First-principles data

PBEsol run on WCoNi2(100) surface (I4/mmm), d_slab = 5.2 Å finished: mean distance to the nearest neighbour = 2.439 Å, distance between the film's outermost nuclei = 3.437 Å, shortest distance between two atoms = 2.426 Å
r²SCAN run on CoSe, 2D sheet finished: lattice constant a = 3.706 Å, height between the outermost atoms = 3.034 Å
MACE-MPA-0 (machine-learned potential) run on Ca2MgNi4Sb3 (P-4m2), neutral nickel antisite on the antimony site (Ni_{Sb}) (4-fold site), supercell size: 30 atoms, reference: pure elements finished: formation energy = 2.13 eV
PBEsol run on V4C2PS(11-20) surface (P-6m2), d_slab = 4.6 Å finished: surface energy = 2.45 J/m²
r2SCAN-L run on MgPdGa (P-62m) finished: formation energy = -0.53 eV per atom
r2SCAN+rVV10 run on kieserite-type H2MnSeO5, copper on the manganese site (Cu_{Mn}), 1 in every 4 substituted (remark: not the ground state) finished: calculated widest gap near the Fermi level = 1.499 eV, calculated gap between filled and empty levels = 0.175 eV
HSE06 run on HfTiCu (P4/nmm) finished: density of states within about 0.2 eV of the Fermi level = 0.366 states/eV per atom
WC run on LiZrPtGa(110) surface (F-43m), d_slab = 11.1 Å finished: work function = 3.24 eV
PBEsol run on V4W3 (I4/mmm) finished: density of states within about 0.2 eV of the Fermi level = 0.979 states/eV per atom, shear modulus (Hill average) = 47.25 GPa, Young's modulus (Hill average) = 133.2 GPa, elastic constant C11 = 379.4 GPa, elastic constant C12 = 171.1 GPa, elastic constant C13 = 185.3 GPa
PBEsol run on Sr2FeNbO6 (Fm-3m), Ni substituting for Fe, 1 in 4 (remark: not the ground state; doubtful: the moment doesn't fit the electron count, so bands are partly filled on this k-mesh) finished: density of states within about 0.4 eV of the Fermi level = 0.335 states/eV per atom, spin polarisation near the Fermi level = -12.74 %, net spin moment of the cell = 12.76 μB, largest spin moment on one atom = 2.981 μB
PBEsol run on ScTl2BiSe4 (P2/m), neutral Tl-on-Bi antisite, 32-atom cell, from the pure elements finished: formation energy = 0.88 eV
r²SCAN run on Co2HfSi2 (I4/mmm), antimony on the silicon site (Sb_{Si}), 1 in every 10 substituted finished: density of states within about 0.4 eV of the Fermi level = 0.523 states/eV per atom